First-principles data

At the DD-r2SCAN level, a defect pair of substitutional In on the Ga site and an O-site vacancy in beta-Ga2O3 (in its lowest form at each charge) (remark: the pair may not be bound; its two charges lie on unlike sites or axes; not checked against measurements) shows a transition level above valence band (+2/0) of 3.26 eV, a pressure coefficient of the transition level's height above the valence band (+2/0) of -27 meV/GPa and a pressure coefficient of the transition level's depth below the conduction band (+2/0) of 72 meV/GPa.
According to ωB97M-V/C-PCM//B3LYP-D4, the Si-N cleavage reaction in silicon nitride wet etching by aqueous OH⁻ (model cluster SiF3-NHSi(NH2)3) (3 further explicit waters, etchant at 1 mol/L, associative path) (remark: this method missed its lab check; in ωB97M-V/SMD it lies below a neighboring minimum, so is no barrier from that side) has a Gibbs energy of the third transition state relative to the separated reactants (H transfer, 25 °C) of -19.5 kJ/mol.
According to r2SCAN+rVV10, a free-standing Hf0.5Zr0.5O2 slab (parent phase: polar orthorhombic Pca21, orientation: (001), cation layers: 6) (polar axis c, Hf and Zr in alternate planes, 1×2 cell, with 2 × (OH⁻ added on the positive face and H⁺ added on the negative face), doped with 1 N for O and 1 F for O per 53 Å² cell, dopants in the outermost cation layer at the polarization's positive face) (remark: not checked against measurements; includes a lasting rearrangement of the host) has a mean change on doping in the bond vectors of cation layer 1 (counted from the polarization's positive face) of 0.07 Å, a mean change on doping in the bond vectors of cation layer 2 (counted from the polarization's positive face) of 0.03 Å, a mean change on doping in the bond vectors of cation layer 3 (counted from the polarization's positive face) of 0.01 Å, a mean change on doping in the bond vectors of cation layer 4 (counted from the polarization's positive face) of 0.01 Å, a mean change on doping in the bond vectors of cation layer 5 (counted from the polarization's positive face) of 0.00 Å and a mean change on doping in the bond vectors of cation layer 6 (counted from the polarization's positive face) of 0.00 Å.
According to HSE06 at r2SCAN's lattice, substitutional C on the O site in MgO (Fm-3m, cubic) (charge +4, C3v symmetry, local vibrational mode: the highest of 2) (remark: its lab check passed, but had no case like this) has a harmonic wavenumber of 996 cm-1.
According to ωB97M-V/C-PCM//B3LYP-D4, the aqueous cleavage of the Si-N bond of Si(NH2)(OH)2-NHSiH3 (a cluster model of silicon nitride) by water (helped by NH3) (3 further explicit waters, etchant at 1 mol/L, associative path) (remark: this method missed its lab check; in ωB97M-V/SMD it lies below a neighboring minimum, so is no barrier from that side) has a Gibbs energy of the second transition state relative to the separated reactants (H transfer, 25 °C) of 24.4 kJ/mol and a Gibbs energy of the fifth transition state relative to the separated reactants (Si-N breaks, 25 °C) of 29.5 kJ/mol.
According to DFT (r2SCAN), wz-GaN with a cation-site Cr concentration of 8.33% (stress-free, one quasi-random Ga44Cr4N48 cell) (remark: not checked against measurements; the gap is narrow, which makes responses unsure) has a longitudinal sound speed along c at open circuit of 7.97 km/s.
At the HSE06-D3(BJ)//r2SCAN+rVV10 level, the etch step *GaBr + HBr(g) → *GaBr-Br + H (on 1 N), where Br is shared with Ga (HBr splitting its H-Br bond; once the site has reacted with 1 HBr) on clean GaN(10-10) surface (0.99 nm² cell) (remark: not checked against measurements) shows an adsorption energy before reaction (negative if bound) of -0.84 eV.
At the PW6B95-D3(BJ)//ωB97X-D3(BJ) level, the gas-phase protolysis WO2(NH2)Cl + NH3 → WO2(NH2)2 + HCl (remark: the same calculation in ωB97M-V missed its lab check on activation energies) shows an activation enthalpy at 298 K (from separated reactants, singlet path) of 57.8 kJ/mol.
According to PBEsol on HSE06 geometries, a defect pair of substitutional Be and substitutional N in C (Fd-3m, cubic) (charge +1, spin 1, about C3v symmetry, nucleus: C with 3 C at 1.49 to 1.51 Å and 1 Be at 1.71 Å, with the most spin, mean of 3 alike) has an isotropic ¹³C hyperfine coupling a of 16.1 MHz, an axial ¹³C hyperfine coupling b (A∥ = a + 2b) of 12.1 MHz and a net spin on the atom (in its Voronoi cell) of 0.203 electrons.
At the PBEsol on HSE06 geometries level, a defect pair of substitutional N on the O site and substitutional Ta on the Zr site in monoclinic O2Zr (charge -1, spin 1/2, on the O site with 4 Zr at a mean 2.21 Å, about C1 symmetry, nucleus: Zr with 7 O at 2.05 to 2.29 Å, 3.48 Å from the atom with the most spin) (remark: not checked against measurements) shows a quadrupole coupling eQVzz/h of ⁹¹Zr of -20.1 MHz.
At the optB88-vdW//rev-vdW-DF2 level, SiF adsorbed on Si-terminated tetragonal WSi2(112) precovered with 12.1 O per nm² (1.24 nm² cell) (remark: the same calculation in rev-vdW-DF2 missed its lab check on clean surfaces; the surface itself rearranges; the layer rearranges into a higher form than its reference, and a lower one may exist; an adsorbed state may be short-lived; may include a further rebuilding of the surface) shows a formation energy (against HF(g), SiH4(g) and H2(g)) of -0.56 eV and a change in adsorption energy from the clean surface (positive if weaker) of 0.62 eV.
According to DFT (r2SCAN), antipolar orthorhombic ZrO2 (Pbca) with 6.25% of the cations replaced by La and 3.12% of the anions by Cl (stress-free, one quasi-random Zr30La2O62Cl2 cell) (remark: not checked against measurements) has a computed band gap (counting any defect levels) of 4.04 eV.
According to rev-vdW-DF2, SiN(CH3)2* dissociation to N(CH3)2* and Si* on CoSi2(110) with mixed Co/Si termination has a N-Si distance in the transition state (breaking bond) of 2.41 Å, a magnitude of the transition state's imaginary frequency (rigid slab) of 187 cm-1, a net Bader charge on the adsorbate in the transition state of -0.32 e and a zero-point correction to the forward barrier of -0.01 eV.
At the one-shot HSE06 on r2SCAN+rVV10 orbitals and geometries level, a substrate-free film with 6 layers of cations cut parallel to (001) from a theta-phase Al2O3 crystal (C2/m) (indexed on a 11.8 × 2.9 × 5.6 Å cell, 2×1 cell, with 2 NH3 taken up on each face per 34 Å² cell) (remark: not checked against measurements) shows an energy change from the bare film (per NH3 taken up, negative if favorable) of -1.452 eV.
At the DFT-PBEsol level, the band of the bend of CH bonded to two C and Ru (mixed with the C-C stretch of CH bonded to two C and Ru; the highest in wavenumber of 4 such; 2 modes per cell) at the reacting site after the step N-H* + RuCp2 → N-Ru(C5H5)* + CpH on (0001)-oriented β-Si3N4 with 6.0 NH2 and 6.0 NH surface species per nm² (1.5 nm² cell) (remark: not checked against measurements; the product may have lower forms) shows an infrared intensity (per cell, field normal to the surface) of 2.9 km/mol.
According to hybrid DFT (HSE06), an Al atom (bonded to 3 O at 1.70 to 1.78 Å and 1 F at 1.76 Å; bonded to the added F; 2.0 Å into the amorphous Al2O3 from the interface) at an O vacancy with added H and F (charge +2; 0.1 Å into the amorphous Al2O3 from the interface) in a stack of a-Al2O3 on a-InGaZnO4 (remark: one small model of the interface; includes a wider rearrangement of the stack) has an intrinsic-atomic-orbital (IAO) charge of Al (ground state) of 1.39 e.
According to DFT-PBEsol, a (110) SrTiO3/SrHfO3 perovskite SL (2 and 2 cation planes in turn, stress-free, space group Pc, pseudocubic axes a ≤ b) (remark: the same calculation in PBEsol on the r2SCAN+rVV10 structure missed its lab check) has an optical permittivity along a of 5.14, an optical permittivity along b of 5.14 and an optical permittivity along c of 4.87.
At the r2SCAN+rVV10 level, isolated Nb atom on free-standing monolayer h-BN with a 55-77 Stone-Wales defect (where it lands from below) (remark: this method missed its lab check; the atom heals the defect) shows a height above the sheet's mid-plane of -1.79 Å.
According to transition-state theory on PBEsol with r2SCAN+rVV10's prefactor, a single Ni atom adsorbed on the Ta(110) surface at a biaxial tensile strain of 3% (remark: not checked against measurements) has a rate per path of hopping in the easiest direction (25 °C) of 850 s⁻¹, a rate per path of hopping in the easiest direction (100 °C) of 62000 s⁻¹, a rate per path of hopping in the easiest direction (250 °C) of 8.3e+06 s⁻¹ and a rate per path of hopping in the easiest direction (400 °C) of 1.3e+08 s⁻¹.
At the r2SCAN+rVV10 level, the reaction CBr4(g) → CBr3* + Br* (dissociative adsorption; CBr3 goes to the Al atom and Br to the N atom) at two bonded surface atoms (bare Al and bare N) on clean AlN(10-10) (1.23 nm² cell) (remark: a much lower form of the product may exist; charges from the smooth valence density) shows a total Bader charge of the atoms that came from the gas (after the step, with any gaseous product gone) of -0.88 e.
At the r2SCAN+rVV10 level, a surface O atom (bonded to H and Hf, and to Al of the adsorbate; level with the adsorbate-free surface's top heavy atom) beside the adsorbed product of the step O-H* + AlMe2(OiPr) → O-AlMe(OiPr)* + CH4 on hydroxyl-terminated monoclinic HfO2 (-111) (terminal OH: 2.3 nm⁻², bridging OH: 2.3 nm⁻², H2O: 2.3 nm⁻²) (coverage 0.76 per nm²) (remark: the product may have lower forms) shows a bond length O-H of 0.96 Å, a bond length O-Hf of 2.24 Å and a bond length O-Al (to the adsorbate) of 1.79 Å.
According to r2SCAN on HSE06 geometries, substitutional Ga on the P site in cubic InP (F-43m, cubic) (charge 0, spin 1, about C3v symmetry, nucleus: P with 4 In at 2.53 to 2.56 Å, 4.34 Å from the atom with the most spin, mean of 3 alike) (remark: the ground state is unsure; the isotropic part lacks core polarization) has an isotropic ³¹P hyperfine coupling a of 10.6 MHz and an axial ³¹P hyperfine coupling b (A∥ = a + 2b) of 5.29 MHz.
At the r2SCAN+rVV10 level, H_i near the a-HfO2/1L-MoS2 interface (0.4 Å into the monolayer MoS2 from interface 2, bonded to 1 O at charge +1, bonded to 1 S at charge -1) (remark: one site in one model; one charge is only metastable; the same calculation in HSE06 missed its lab check) shows a transition level above valence band of monolayer MoS2 (+1/0) of 3.82 eV and a transition level above valence band of monolayer MoS2 (+1/-1) of 2.64 eV.
At the DFT (r2SCAN) level, an O atom (bonded to 3 Ga; 3.68 Å from the defect) at interstitial H (charge -1; as a hydroxyl; nearest metals Ga at 2.4 Å, Ga at 2.5 Å, Ga at 2.5 Å, In at 2.9 Å and Ga at 3.2 Å) in amorphous indium gallium oxide with an atomic In:Ga ratio of 1:2 (remark: not checked against measurements; a learned potential made the glass; metals trap two of the electrons, and in HSE06 such forms are almost never as stable as charge +1; without the cell's charged background, about 0.2 eV higher per unit of positive charge; with the core hole its sign may differ) shows an initial-state O 1s binding-energy shift (relative to its element's mean in the defect-free film) of 0.54 eV and an initial-state O 1s binding-energy shift (relative to the same atom without the defect) of 0.15 eV.
According to DD-r2SCAN, Ga on Si's site next to Ga on Si's site in 4H-SiC (P63mc) (in its lowest form at each charge) (remark: the spin is unsure; not checked against measurements) has a transition level above valence band (0/-1) of 0.47 eV, a pressure coefficient of the transition level's height above the valence band (0/-1) of 3 meV/GPa and a pressure coefficient of the transition level's depth below the conduction band (0/-1) of 0 meV/GPa.
At the ωB97M-V//ωB97X-D3(BJ) level, the reactant complex of the gas-phase oxidative addition NbCp(CO)3 + SiH2Cl2 → Nb(SiH2Cl)CpCl(CO)3 (singlet) (remark: not checked against measurements) shows an enthalpy at 298 K relative to the separated reactants of -98.8 kJ/mol.
According to DFT (r2SCAN), N on O's site next to N on O's site in cubic Sc2O3 (Ia-3) (in its lowest form at each charge) (remark: the supercell may bias an open shell's anisotropy; not checked against measurements) has a slope of the formation energy with tensile biaxial strain in the (001) plane (charge +2, Fermi level at the valence band top, minimum over orientations) of -145 meV/%, a slope of the formation energy with tensile biaxial strain in the (001) plane (charge +2, Fermi level at the valence band top, maximum over orientations) of 22 meV/%, a slope of the formation energy with tensile strain under uniaxial stress along [110] (charge +2, Fermi level at the valence band top, minimum over orientations) of -55 meV/% and a slope of the formation energy with tensile strain under uniaxial stress along [110] (charge +2, Fermi level at the valence band top, maximum over orientations) of 52 meV/%.
At the r2SCAN+rVV10 level, a lone Ti adatom at a step of Ir(100) whose edge runs along a close-packed row shows an energy at the step's foot relative to the terrace of -0.353 eV.
At the DFT (r2SCAN) level, an O atom (bonded to 1 In, 1 Ga and 2 Zn; 3.13 Å from the defect) at an O vacancy (charge 0; the missing O was bonded to 2 In and 1 Ga; nearest metals In at 1.4 Å, In at 2.3 Å, Ga at 2.4 Å, In at 3.1 Å and Zn at 3.2 Å) in amorphous InGaZnO4 (cooled at 3 K/ps) (remark: such values missed their lab check; a learned potential made the glass) shows a quadrupole coupling C_Q of ¹⁷O of 4.72 MHz and a field-gradient asymmetry η of 0.54.
At the LC-ωPBE-D3(BJ)/SMD//B3LYP-D4 level, the aqueous cleavage of the Si-O bond of SiF-O at a corner of the cube Si8O12, whose other corners bear H (a cluster model of SiO2) by water (3 further explicit waters, in pure water, associative path) (remark: this method missed its lab check) shows a Gibbs energy barrier at 25 °C (largest rise from the reactants or any minimum reached first) of 63.2 kJ/mol and a log10 of the Eyring rate per bond in s⁻¹ (25 °C, in pure water) of 1.7.
At the ωB97X-D3(BJ) level, the reactant complex of the gas-phase ligand exchange Cu(dmap)2 + SiH3N(CH3)2 → Cu(N(CH3)2)(dmap) + SiH3OCH(CH2N(CH3)2)(CH3) (doublet; dmap: 1-dimethylamino-2-propoxide) shows a Cu-O distance (bond that the reaction breaks) of 1.91 Å, a Cu-O Mayer bond order (bond that the reaction breaks) of 0.95, a Si-N distance (bond that the reaction breaks) of 1.77 Å, a Si-N Mayer bond order (bond that the reaction breaks) of 0.91, a Cu-N distance (bond that the reaction forms) of 2.25 Å and a Cu-N Mayer bond order (bond that the reaction forms) of 0.23.
At the r2SCAN ΔSCF on HSE06 geometries level, a Si atom (bonded to 3 O at 1.62 to 1.67 Å and 1 Si at 2.51 Å; 1.4 Å from the defect's centre; 2.4 Å into the amorphous SiO2 from the Si/SiO2 interface at the channel's upper face) at an O vacancy (charge 0; 2.2 Å into the amorphous SiO2 from the Si/SiO2 interface at the channel's upper face) in a stack of ZrO2/SiO2/(001) Si heterostructure (remark: atoms' shifts narrowly missed their lab check; one small model of the interface; the frozen core made Si's shifts 12% too large in test molecules; includes this model's interface dipole) shows a core-level Si 2p binding-energy shift (relative to the mean line inside the Si without the defect) of 3.20 eV.